Simulation summary

Formula & Space group & Case & Functional & Result \\
\hline
rhombohedral Ge5Si2C3 & No. 160 & - & LDA & density of states N(E) averaged over approximately EF ± 0.2 eV 0.177 states/eV per atom \\
orthorhombic TiTaN (100) surface & No. 65 & 14.0 Å slab & PBEsol & density of states N(E) averaged over approximately EF ± 0.2 eV 0.683 states/eV per atom \\
PdNi & R-3m & (11-20) surface, 5.3 Å film & PBEsol & density of states N(E) averaged over approximately EF ± 0.2 eV 1.756 states/eV per atom; spin polarisation of the electronic states near the Fermi level -83.00 %; maximum local spin moment 0.973 μ_B \\
CaN2 & I4/mmm & - & PBEsol & density of states N(E) averaged over approximately EF ± 0.2 eV 0.448 states/eV per atom; mean magnitude of the group velocity on the Fermi surface 5.439 10⁵ m/s \\